{"formula": "tetragonal AlPt5Hf", "sg": "P4/mmm", "xc": "DFT (r2SCAN)", "lattice constant a [Å]": 3.995, "lattice constant c [Å]": 7.074, "density [g/cm³]": 17.37, "mean distance to the nearest neighbour [Å]": 2.605}
{"formula": "orthorhombic K4CsCl5", "sg": "Immm", "case": "cell parameters taken from CsRb4Cl5", "xc": "mTASK", "calculated band gap [eV]": 9.52}
{"formula": "rhombohedral ZnBeSeTe", "sg": "R3m", "case": "+4.5% strain along the [1-100] axis, no transverse cell relaxation", "xc": "DSH", "calculated smallest direct gap [eV]": 2.455}
{"formula": "monoclinic Pd4LuLaBa2P4", "sg": "C2/m", "xc": "r²SCAN+SOC", "calculated band gap [eV]": 0.00}
{"formula": "orthorhombic aluminum monoxide (AlO)", "sg": "Immm", "case": "cell parameters taken from GaO", "xc": "MS-PBEl", "calculated smallest direct gap [eV]": 3.176}
{"formula": "tetragonal CdPb6Te7", "sg": "I4/mmm", "xc": "r²SCAN-L", "formation energy [eV per atom]": -0.48}
{"formula": "orthorhombic Au3AgLa", "sg": "Imm2", "xc": "PET-OMat-S (machine-learned potential)", "volume [Å³ per atom]": 22.2}
{"formula": "rhombohedral PbLi2GeCl6", "sg": "R3", "xc": "DFT (PBEsol)", "bulk modulus [GPa]": 19}
{"formula": "rhombohedral IrNi3Ta2", "sg": "R-3m", "case": "cell parameters taken from Ta2CoNi3", "xc": "hybrid DFT (HSE06)", "density of states within about 0.2 eV of the Fermi level [states/eV per atom]": 0.710}
{"formula": "tetragonal GaVHf", "sg": "P4/nmm", "xc": "PET-OMat-S (machine-learned potential)", "bulk modulus [GPa]": 136}
{"formula": "tetragonal Zn2Au4YLa5", "sg": "I4mm", "xc": "DFT (r2SCAN)", "lowest optical phonon at the zone centre (negative if imaginary) [cm⁻¹]": 26.51}
{"formula": "cubic CuAt", "sg": "F-43m", "xc": "HSEsol", "calculated smallest direct gap [eV]": 1.247}
{"formula": "trigonal AlGaN2", "sg": "P3m1", "xc": "DFT (PBEsol)", "shear modulus (Hill average) [GPa]": 113.0, "Young's modulus (Hill average) [GPa]": 284.4, "elastic constant C11 [GPa]": 363.3, "elastic constant C12 [GPa]": 132.7, "elastic constant C13 [GPa]": 97.59}
{"formula": "In2Ga2AlAs5", "sg": "I-4m2", "case": "on the lattice of In2Ga2AlSb5", "xc": "PET-OMAD-S (machine-learned potential)", "lowest optical phonon at the zone centre (negative if imaginary) [cm⁻¹]": 43.74}
{"formula": "monoclinic ZnN2F2", "sg": "C2/m", "case": "P = 2 GPa", "xc": "SevenNet-l3i5+D3(BJ) (machine-learned potential)", "lowest optical phonon at the zone centre (negative if imaginary) [cm⁻¹]": 43.12}
{"formula": "Ba4LiAg3P4", "sg": "Imm2", "xc": "DFT (r2SCAN)", "remark": "doubtful", "electron effective mass [electron masses]": 0.46}
{"formula": "L10 NiPd", "sg": "P4/mmm", "xc": "hybrid DFT (HSE06)", "remark": "without LO-TO splitting", "highest zone-center phonon [cm⁻¹]": 226}
{"formula": "rhombohedral Ga3Sc4N7", "sg": "R3m", "case": "cell parameters taken from Sc4In3N7", "xc": "GW (G0W0@r²SCAN)", "calculated smallest direct gap [eV]": 2.206}
{"formula": "rhombohedral Mo3NbZr2", "sg": "R-3m", "xc": "PET-OMAD-S (machine-learned potential)", "lowest optical phonon at the zone centre (negative if imaginary) [cm⁻¹]": 156.3}
{"formula": "tetragonal Mg5S2Te3", "sg": "I-4m2", "xc": "BLYP", "calculated smallest direct gap [eV]": 2.128}
{"formula": "tetragonal SnZnLi2S4", "sg": "I-42m", "xc": "vdW-DF-C09", "elastic Debye temperature [K]": 293.8}
{"formula": "cubic Fe3Mn", "sg": "Pm-3m", "xc": "OFR2", "volume [Å³ per atom]": 12.2}
{"formula": "AlBP2", "sg": "P3m1", "case": "-2% uniaxial strain along [11-20]", "xc": "SCAN0", "calculated band gap [eV]": 1.77}
{"formula": "monoclinic CaSr2BaSeS3", "sg": "Pm", "xc": "DFT (PBEsol)", "bulk modulus [GPa]": 51}
{"formula": "trigonal Al3Ga3Sb5As", "sg": "P3m1", "xc": "hybrid DFT (HSE06)", "calculated band gap [eV]": 0.68}
{"formula": "tetragonal TlRu2Sc3", "sg": "P4/mmm", "xc": "DFT (PBEsol)", "volume [Å³ per atom]": 18.0}
{"formula": "rhombohedral GeBiTe3", "sg": "R-3", "xc": "r²SCAN+D3(BJ)", "volume [Å³ per atom]": 33.9}
{"formula": "Ba2YAgO4", "sg": "P4/mmm", "xc": "DFT (r2SCAN)", "volume [Å³ per atom]": 20.1}
{"formula": "TaTi2SiC4", "sg": "P3m1", "xc": "DFT (r2SCAN)", "lowest optical phonon at the zone centre (negative if imaginary) [cm⁻¹]": 81.22}
{"formula": "rhombohedral ScKS2", "sg": "R-3m", "xc": "DFT (r2SCAN)", "lowest optical phonon at the zone centre (negative if imaginary) [cm⁻¹]": 118.5, "mean electronic relative permittivity": 5.111, "long-wavelength refractive index (mean over directions)": 2.261, "birefringence (extraordinary less ordinary index)": -0.367}
{"formula": "orthorhombic AlBAsSb", "sg": "Pmm2", "xc": "PET-OMat-S (machine-learned potential)", "elastic Debye temperature [K]": 359.6}
{"formula": "tetragonal SnZnNa2Te4", "sg": "I-4", "xc": "DFT (PBEsol)", "formation energy [eV per atom]": -0.47}